DFT results

Task: estimate the r2SCAN meta-GGA result for Mg on the Zr site (next to 12 Zn and 4 Zr) in ScZr3Zn8 (P3m1, #156) (1 out of 9).
Answer: energy of substitution 0.47 eV

Task: estimate the LDA+U result for Ba on the Ce site (21-fold site) in CeNiB4 (I4/mmm, #139) (1 out of 4).
Answer: density of electronic states g(E) within roughly 0.4 eV on either side of the Fermi level 0.960 states/eV per atom